Computed values

the reaction Ir(Me-amd)(CO)2* → Ir(Me-amd)(CO)* + CO* on Ir(111) precovered with 5.6 CO per nm², 1.61 nm² cell, Me-amd: N,N'-dimethylacetamidinate by RPBE//rev-vdW-DF2 (remark: the barrier may be too high, as the path starts above the reactants' lowest state; the top lies below the separated reactants or products) → transition-state energy referenced to the vapor-phase reactant 0.50 eV, transition-state destabilization relative to the clean surface, both energies referenced to the gas (positive = less stable) 1.14 eV
reaction MoHCp(CO)3* → MoH(cyclo[CCHCHCHCH])(CO)3* + H* on Mo(110) precovered with 11.4 H per nm², surface cell area 1.75 nm² by RPBE//rev-vdW-DF2 (remark: the barrier may be far too high, as the path may not begin at the reactant's lowest pose) → transition-state energy referenced to the vapor-phase reactant 0.08 eV
reaction Ru(Me-amd)2(CO)2* → Ru(Me-amd)(CO)2* + Me-amd* on Ru(0001) precovered with 12.6 Si per nm², 1.59 nm² cell, Me-amd: N,N'-dimethylacetamidinate by rev-vdW-DF2 (remark: this method missed its lab check on clean surfaces' barriers; the layer has a lower arrangement that the search missed; the surface itself rearranges; the search may have missed a lower arrangement of the layer; the path may rise further; only an estimate, as no saddle converged) → transition-state energy referenced to the vapor-phase reactant -0.88 eV
Rh(acac)3* → Rh(acac)2* + acac* on B-precovered Rh(111) (23.5 B/nm²), 1.57 nm² cell, acac: acetylacetonate by optB88-vdW//rev-vdW-DF2 (remark: the same calculation in rev-vdW-DF2 missed its lab check on clean surfaces' barriers; the layer has a lower arrangement that the search missed; the surface itself rearranges; the search may have missed a lower arrangement of the layer; DFT didn't follow the whole path) → transition-state energy referenced to the vapor-phase reactant -0.93 eV